Simulation summary

noncrystalline SiO2 surface with 4.1 OH per 100 Å², etch step (*O)3SiF + HF(g) + iPrOH(g) → (*O)2SiF2 + *OH + CH3(CH(CH3)(OH))(g) (HF breaking the Si-O back bond, with iPrOH as the proton's relay), 1.45 nm² slab cell, reaction at the Si with starting bonds of 1.58 Å to F and 1.60, 1.61 and 1.63 Å to O, of which the 1.61 Å one is cleaved by transition-state theory on HSE06-D3(BJ)//r2SCAN+rVV10 with a ωB97M-V cluster correction (remark: r2SCAN+rVV10 missed its lab check on barriers; a higher saddle may lie on the way; one patch of a glass that a learned potential made; one site of one small amorphous model; the reference surface relaxed to a lower form; the surface is metastable, as it has a lower form) → log10 of the rate constant of crossing the barrier in s⁻¹ (from the adsorbed state, 25 °C) -6.5, log10 of the rate constant of crossing the barrier in s⁻¹ (from the adsorbed state, 250 °C) 1.5, log10 of the rate constant of crossing the barrier in s⁻¹ (from the adsorbed state, 600 °C) 5.7
β-phase Si3N4 (0001) surface functionalized with chlorine at 6.0 atoms/nm² and NH at 6.0 groups/nm², etch step (*N)2(*NH)SiCl + HF(g) + H2O(g) → (*N)2SiClF + *NH2 + H2O(g) (HF breaking the Si-N back bond (to *NH), with H2O as the proton's relay), 1.50 nm² supercell by transition-state theory on RPBE//r2SCAN+rVV10 (remark: r2SCAN+rVV10 missed its lab check on barriers; a lower path may exist; the path runs on past a lower adduct) → log10 of the rate constant of crossing the barrier in s⁻¹ (from the adsorbed state, 25 °C) -41.5